When a 2D sheet of In2TeSe is calculated with DFT-r2SCAN (remark: doubtful), the E_vac − E_CBM is 4.0 eV.